Calculated properties

At the DFT-r2SCAN level, an O atom (bonded to 1 In, 2 Ga and 1 Zn; 2.70 Å from the defect) at interstitial H (charge -1; as H on metal; nearest metals Ga at 1.6 Å, In at 2.5 Å, In at 2.8 Å, In at 3.1 Å and Ga at 3.2 Å) in amorphous InGaZnO₄ (a-InGaZnO₄) (remark: such values missed their lab check; a learned potential made the glass; usually not the lowest form at this charge; the sign means little, as η is near 1) shows an oxygen-17 quadrupolar coupling C_Q of -1.84 MHz and an EFG tensor asymmetry of 0.99.